First-principles data

RhSrNaF6 (P312), neutral interstitial O (O_i), 27-atom cell, μi = μi(pure element)
functional: r2SCAN meta-GGA
formation energy: 1.28 eV

Sc4PSe2S (P2/m), neutral Se vacancy (site 2 of 2), 32-atom cell, from the pure elements
functional: r2SCAN+rVV10
formation energy: 4.19 eV

BiFe2NaO6 (R3), neutral vacancy on the Bi sublattice (V_Bi), 40-atom cell, μi = μi(pure element)
functional: r2SCAN+rVV10
remark: doubtful: it includes the strain energy of another functional's geometry
formation energy: 5.43 eV

Mo4Hf2CN5 (C2), neutral vacancy on the Mo sublattice (V_Mo) (site 2 of 2), 36-atom cell, μi = μi(pure element)
functional: r2SCAN meta-GGA
formation energy: 0.94 eV

ordered MoS0.5SeTe0.5 (P-6m2), neutral vacancy on the S sublattice (V_S), 36-atom cell, μi = μi(pure element)
functional: rVV10
remark: doubtful
formation energy: 3.35 eV

Ga4Zn3PtLa2 (P-4m2), neutral vacancy on the Ga sublattice (V_Ga) (site 2 of 3), 40-atom cell, μi = μi(pure element)
functional: r2SCAN meta-GGA
formation energy: 1.52 eV

Ga6VTi5 (Immm), neutral Ga on the Ti site (Ga_Ti) (site 2 of 3), 36-atom cell, μi = μi(pure element)
functional: PET-OMAD-S (machine-learned potential)
formation energy: 0.73 eV

SnGe4SiN8 (F-43m), neutral N vacancy (next to 3 Ge and 1 Si), 28-atom cell, from the pure elements
functional: HSE06 hybrid DFT
remark: doubtful: it includes the strain energy of another functional's geometry
formation energy: 3.61 eV